DFT results

Compound  Case  Theory  Remark  Result
aqueous In(OH)2(H2O)-NH2 + H3PO4 reaction (In–N cleavage, InN cluster model)  with 3 extra explicit water molecules and 1 M etchant, route where the new group first attaches to the metal  ωB97M-V/SMD//B3LYP-D4  this method missed its lab check; includes the metal's uptake of water; the metal may hold too few waters  first-intermediate electronic energy (after the metal binds a new group other than water, before bond cleavage) referenced to the reactants at infinite separation -162.2 kJ mol⁻¹; electronic energy of transition state 2, where the indium–oxygen bond forms, relative to infinitely separated reactants -139.6 kJ mol⁻¹; Eel(INT2) − Eel(separated reactants) with the bond intact and a new non-H2O ligand on the metal -150.1 kJ mol⁻¹; electronic energy change from the separated reactants to transition state 3 (In-N bond dissociation) -95.6 kJ mol⁻¹
cleavage of the Si-C bond in SiF3-C6H5 by aqueous OH⁻, a cluster model for as-deposited and plasma-treated low-k dielectrics  plus 3 explicit H2O, etchant conc. 1 M, proceeding associatively  ωB97M-V/SMD//B3LYP-D4  this method missed its lab check  electronic energy of adduct IM1 with respect to the separated reactants -145.1 kJ mol⁻¹; electronic energy of transition state 2, where the silicon–oxygen bond forms, relative to infinitely separated reactants -105.7 kJ mol⁻¹; E_elec rel. to isolated reactants (2nd intermediate, adduct) -112.5 kJ mol⁻¹; electronic energy of transition state 3, where the silicon–carbon bond breaks and hydrogen is transferred, relative to infinitely separated reactants -8.0 kJ mol⁻¹; ΔEel(separated reactants → product complex) -243.6 kJ mol⁻¹